Q: What does DFT-r2SCAN give for Ag substituting for Ir (site 1 of 3) in La2Ir4RhGe3 (C222) (1 in 12)?
A: The substitutional energy is 1.65 eV.

Task: estimate the DFT-HSE06 result for As<sub>Se</sub> in tetragonal Zn<sub>4</sub>S<sub>2</sub>SeTe (I-4) (substitution level 1/5).
Answer: a-axis length 5.700 angstrom, cell parameter along the c axis 11.23 angstrom, mean dopant–neighbour distance over the 4 closest atoms 2.478 angstrom and relative change in volume per atom 0.015 %

Task: estimate the HSE06+D3(BJ) result for Cd<sub>Hg</sub> in orthorhombic HHgOF (P2<sub>1</sub>2<sub>1</sub>2<sub>1</sub>) (substitution level 1/8).
Answer: substitutional energy -1.99 eV

Task: estimate the vdW-DF-cx result for V<sub>In</sub><sup>×</sup> (next to 12 Cu, 3 In and 1 Mg) in trigonal MgCu<sub>8</sub>In<sub>3</sub> (P3m1) (36-atom host supercell).
Answer: DOS within ~0.4 eV of E<sub>F</sub> 0.328 states/eV per atom

Q: What does DFT-PBEsol give for the (100) face of monoclinic Hf<sub>4</sub>ZrC<sub>2</sub>N<sub>3</sub> (C2/m) (18.6-Å-thick slab)?
A: The work function Φ is 3.78 eV.

Task: estimate the r2SCAN+SOC result for the (010) surface of Au2SnBi2 (P21/m) (6.5 Å film) (remark: doubtful).
Answer: DOS within ~0.2 eV of E<sub>F</sub> 0.359 states/eV per atom

Q: What does SevenNet-0 (machine-learned potential) give for orthorhombic La<sub>4</sub>Zn<sub>8</sub>InGa<sub>3</sub> (Fmm2)?
A: The maximum phonon frequency at Γ (simulation cell) is 200.0 cm⁻¹ and the energy of mixing ΔE<sub>mix</sub> (reference states: LaZn<sub>2</sub>In and LaZn<sub>2</sub>Ga, both in space group Pmma) is 4.195 meV per atom.

Q: What does DFT-r2SCAN give for Mg<sub>Mo</sub> in monoclinic MoB (molybdenum monoboride) (C2/c) (substitution level 1/14)?
A: The substitutional energy is 1.03 eV.

Task: estimate the DFT-r2SCAN result for rhombohedral PtFeO<sub>2</sub> (R-3m).
Answer: cell volume per atom 11.5 Å^3/atom

Q: What does DFT-r2SCAN give for LaRh2P2 (P3221)?
A: The a-axis length is 6.729 angstrom and the cell parameter along the c axis is 7.081 angstrom.

Task: estimate the DFT-PBEsol result for Pt<sub>Ru</sub> in hexagonal Mo<sub>2</sub>Ru<sub>3</sub>Ni<sub>3</sub> (P-6m2) (substitution level 1/9).
Answer: DOS within ~0.4 eV of E<sub>F</sub> 0.815 states/eV per atom

Q: What does r2SCAN+rVV10 give for Mo<sub>Zr</sub> in rhombohedral Hf<sub>2</sub>ZrS<sub>3</sub>Se<sub>3</sub> (R3) (substitution level 1/4)?
A: The net spin magnetisation per cell is 2 μB and the maximum atom-resolved spin moment is 1.630 μB.